{"formula": "cod adsorbed on Ir(100)", "case": "cod: 1,5-cyclooctadiene", "xc": "RPBE//rev-vdW-DF2", "remark": "the same calculation in rev-vdW-DF2 missed its lab check", "adsorbate binding energy (negative = attractive) [eV]": -0.82, "formation energy relative to CH4(g) and H2(g) [eV]": 8.48}
{"formula": "C2H6 adsorbed on OH/H2O-terminated GaN(0001), 3 OH and 1 H2O per 4 top Ga atoms", "case": "coverage 0.95 per nm², intact", "xc": "r2SCAN+rVV10", "remark": "not checked against measurements; the slab has an unscreened polarization field; the surface is metastable, as it has a lower form", "electronic adsorption energy ΔE_ads, exothermic negative [eV]": -0.23}
{"formula": "adsorbed AsH3 on clean AlN(10-10)", "case": "coverage 1.08 per nm², intact", "xc": "rev-vdW-DF2//r2SCAN+rVV10", "remark": "not checked against measurements; at best metastable, as a reacted form is lower in r2SCAN+rVV10", "electronic adsorption energy ΔE_ads, exothermic negative [eV]": -0.84}
{"formula": "F2 adsorbed on α-cristobalite SiO2(101) with 4.9 F per nm²", "case": "coverage 0.61 per nm², intact", "xc": "ωB97M-V//r2SCAN+rVV10", "remark": "not checked against measurements", "electronic adsorption energy ΔE_ads, exothermic negative [eV]": -0.14}